Simulation summary

With DFT-LDA, we obtain for Si_i^{0} in ordered Mg2Sn0.5Si0.5O4 (C2/m) (28-atom cell, from the pure elements) (remark: doubtful: it includes the strain energy of another functional's geometry) a formation energy E_f of 3.66 eV.
With DFT (PBEsol), we obtain for V_In^{0} (site 7 of 8) in ordered InP0.375As0.125Sb0.5 (Pm) (32-atom cell, from the pure elements) a formation energy E_f of 2.81 eV.
With PET-OMat-S (machine-learned potential), we obtain for a neutral Se vacancy (site 3 of 4) in W2CrSe4Te2 (P3m1) (36-atom cell, from the pure elements) (remark: doubtful: it includes the strain energy of another functional's geometry) a formation energy E_f of 3.64 eV.
With r2SCAN meta-GGA, we obtain for V_Tc^{0} (6-fold site) in C14 Laves phase ScTc2 (36-atom cell, Sc-rich) a formation energy E_f of 2.32 eV.
Calculations on a neutral Bi-on-Te antisite (next to 3 Bi) in BiInTe3 (P-1) (30-atom cell, from the pure elements) with MS1 (remark: doubtful: it includes the strain energy of another functional's geometry) yield a formation energy E_f of 0.95 eV.
With r2SCAN meta-GGA, we obtain for V_Ni^{0} in ScIrNiIn (F-43m) (32-atom cell, from the pure elements) a formation energy E_f of 0.11 eV.
Calculations on a neutral Cu vacancy (site 2 of 2) in AuCu6In (P-6m2) (24-atom cell, from the pure elements) with AM05 (remark: doubtful: it includes the strain energy of another functional's geometry) yield a formation energy E_f of 1.10 eV.
Calculations on a neutral Bi vacancy in IrBiO4 (P-1) (36-atom cell, from the pure elements) with HSE06 hybrid DFT (remark: doubtful: it includes the strain energy of another functional's geometry) yield a formation energy E_f of 6.12 eV.